First-principles data

Formula  Space group  System  Theory  Remark  Result  measured
aluminum orthophosphate  I-4, #82  -1.2% uniaxial strain along [110]  HSE06@PBE  -  calculated E_g (direct) 7.592 eV  -
Al3PAs2  P3m1, #156  +0.5% biaxial strain in the (0001) plane  PBEsol  -  strain energy 0.540 meV/atom; avg. in-plane stress (+ = tension) 0.824 GPa  -
NaKSi7  P3m1, #156  -  PET-OMat-S (machine-learned potential)  -  lowest zone-centre optic mode frequency (negative when imaginary) 111.4 cm^-1  -
Ti3VO8  P-4m2  -3% uniaxial strain along [001]  MACE-MPA-0 (machine-learned potential)  -  volume per atom 12 A^3/atom  -
ordered In0.4Al0.6As  C2, #5  +2% biaxial strain in the (001) plane  PBE+D3(BJ)  -  hole effective mass (harmonic mean over directions) 0.110 m_e  -
NiPtFe6  P4/mmm, #123  -1.5% uniaxial strain along [100]  PBEsol  -  net magnetic moment μ 2.1 μB per atom  -
BiCuTeSe  Pmc2_1, #26  +3% biaxial strain in the (100) plane  revPBE  -  volume per atom 32 A^3/atom  -
hcp zinc  -  at 8 GPa  SCAN  -  calculated E_gap 0.0 eV  Zn (P63/mmc) at ambient pressure: band gap 0 eV (a metal, no gap)
AlYN2  P4/mmm, #123  -  rSCAN  -  calculated E_gap 0.9 eV  -
Al6As5Sb  Cm  -  HSEsol  -  calculated E_g (direct) 1.766 eV  -
In2Ni4MnSc  R-3m, #166  +0.75% biaxial strain in the (0001) plane  MACE-MPA-0 (machine-learned potential)  -  strain energy 1.270 meV/atom; avg. in-plane stress (+ = tension) 1.815 GPa  -
ZnCdMgO3  P2_1, #4  -3% biaxial strain in the (001) plane  r2SCAN  -  first-shell Mg bond distance (max.) 1.974 Å; perpendicular strain ε_⊥ along the (001) normal 4.255 %  -
ScB2P3  Cmcm, #63  -  rev-vdW-DF2  -  E_f -0.3 eV/atom  -
GdMnGe2O7  Cmme  -  PBE+U  -  net magnetic moment μ 1.0 μB per atom  -
wurtzite magnesium telluride  -  +2.4% biaxial strain in the (11-20) plane, other dimensions held  PET-MAD-S 1.6 (machine-learned potential)  -  strain energy 9.502 meV/atom; avg. in-plane stress (+ = tension) 1.791 GPa  -
Al3AsSb2  P3m1  -3% biaxial strain in the (10-10) plane  PET-OMAD-S (machine-learned potential)  without LO-TO splitting  maximum zone-center phonon frequency (no LO-TO splitting) 365 cm^-1  -
GeZrCSn  P3m1, #156  -  PET-OMat-S (machine-learned potential)  -  incompressibility 85 GPa  -
Ni2CoFe2  I4mm, #107  -3.6% uniaxial strain along [001]  PBEsol  -  average transverse strain 1.362 %  -
ordered Sc0.8Al0.2N  I4/mmm, #139  +2% uniaxial strain along [100]  rSCAN  -  calculated E_gap 0.4 eV  -
ordered Hf0.5Ti0.5N  P4/mmm, #123  +1% biaxial strain in the (001) plane  PBEsol  without LO-TO splitting  maximum zone-center phonon frequency (no LO-TO splitting) 585 cm^-1  -
ScInGa2O6  R3  +1% biaxial strain in the (0001) plane  PBE  -  volume per atom 11 A^3/atom  -
lonsdaleite (carbon)  -  at 6 GPa  GFN1-xTB (tight binding)  -  CBM effective mass 0.51 m_e  C (diamond, Fd-3m) at ambient pressure: electron mass 0.386 m_e (single crystal, conductivity, time-resolved cyclotron resonance)
IrO2  P42/mnm  +1.5% biaxial strain in the (110) plane  MACE-MPA-0 (machine-learned potential)  -  strain energy 8.529 meV/atom; avg. in-plane stress (+ = tension) 7.972 GPa  -
rocksalt zirconium mononitride  -  +1.6% biaxial strain in the (001) plane  WC  -  density of states within about 0.2 eV of the Fermi energy 0.335 states/eV per atom; average band velocity magnitude at E_F 10.06 10⁵ m/s; strain energy 12.17 meV/atom; avg. in-plane stress (+ = tension) 9.557 GPa  -